DFT results

An ordered monolayer of the alkyne C8H6 (R-C≡CH → RCC* + ½ H2, R = phenyl) on clean Ru(0001) (4.54 molecules/nm², 2 per cell) was studied in rev-vdW-DF2 (remark: this kind of calculation missed its lab check; such tilts were far too large), where its mean θ_tilt (tail axis to surface normal) equals 17.5 deg.